DFT results

Formula; Space group; System; Theory; Result
In2ZnLa3; P4/mmm, no. 123; (001) biaxial strain, ε = +1.5%; HSE; softest optical mode frequency at q = 0 (negative if unstable) 59.25 cm⁻¹
GaLuB2O6; R-3, no. 148; -; PET-OMAD-S (machine-learned potential); "softest optical mode frequency at q = 0 (negative if unstable) 127.5 cm⁻¹; mean κ_lat (T = 300 K) 6.777 W/m-K; 300 K lattice thermal conductivity (LTC) transverse to the c axis 6.747 W/m-K; c-axis lattice thermal conductivity at 300 K 6.836 W/m-K; average κL at 300 K (isotopically pure) 6.842 W/m-K"
Nb4W; R-3m; -; HSE; softest optical mode frequency at q = 0 (negative if unstable) 143.2 cm⁻¹
L12 AlNi3; -; (001) biaxial strain, ε = +1.6%; AM05; softest optical mode frequency at q = 0 (negative if unstable) 203.1 cm⁻¹
YScOSe2; P4/nmm; -; r²SCAN; softest optical mode frequency at q = 0 (negative if unstable) 31.50 cm⁻¹
AlB4N5; R3m; -1% biaxial strain in the (0001) plane; GGA-PBEsol; "softest optical mode frequency at q = 0 (negative if unstable) 171.7 cm⁻¹; mean κ_lat (T = 300 K) 231.3 W/m-K; 300 K lattice thermal conductivity (LTC) transverse to the c axis 306.1 W/m-K; average κL at 300 K (isotopically pure) 283.6 W/m-K"
NaRb2P; P63/mmc, no. 194; (0001) biaxial strain, ε = +0.75%; LDA; softest optical mode frequency at q = 0 (negative if unstable) 53.89 cm⁻¹
NiPt2Ir; Pmmm, no. 47; -; GGA-PBEsol; softest optical mode frequency at q = 0 (negative if unstable) 93.44 cm⁻¹